RuAg$_{2}$BaBr$_{8}$ (P$\bar{1}$) by r2SCAN+rVV10 -> density-of-states mass m$_{d}$* for holes 3.9 m₀, N$_{v}$ at 300 K 1.9e+20 per cm³, VB1–VB2 splitting in the spin channel of the VBM 0.01 eV
HoO$_{2}$H$_{2}$Cl (P2$_{1}$/m) by r2SCAN+rVV10 -> density-of-states mass m$_{d}$* for holes 2.1 m₀, N$_{v}$ at 300 K 7.4e+19 per cm³, energy separation between the two highest valence bands 0.12 eV
V$_{2}$Br$_{3}$Cl (C2/m) by r2SCAN+U+rVV10 -> density-of-states mass m$_{d}$* for holes 5.8 m₀, N$_{v}$ at 300 K 3.5e+20 per cm³, VB1–VB2 splitting in the spin channel of the VBM 0.02 eV
ScInO2Cl2 (Pmm2) by r2SCAN+rVV10 -> density-of-states mass m$_{d}$* for holes 2.0 m₀, N$_{v}$ at 300 K 7.2e+19 per cm³, energy separation between the two highest valence bands 0.57 eV
PdF$_{2}$ (palladium difluoride) (P2$_{1}$/c) by r2SCAN+rVV10 -> density-of-states mass m$_{d}$* for holes 3.4 m₀, N$_{v}$ at 300 K 1.6e+20 per cm³, energy separation between the two highest valence bands 0.09 eV
InCl$_{2}$F (Immm) by r2SCAN+rVV10 -> density-of-states mass m$_{d}$* for holes 12 m₀, N$_{v}$ at 300 K 1.1e+21 per cm³, energy separation between the two highest valence bands 0.06 eV
CuClF$_{4}$ (P2/c) by r2SCAN+rVV10 -> density-of-states mass m$_{d}$* for holes 27 m₀, N$_{v}$ at 300 K 3.5e+21 per cm³, VB1–VB2 splitting in the spin channel of the VBM 0.00 eV
BiS2 (C2/m) by r2SCAN+rVV10 -> density-of-states mass m$_{d}$* for holes 4.3 m₀, N$_{v}$ at 300 K 2.2e+20 per cm³, energy separation between the two highest valence bands 0.04 eV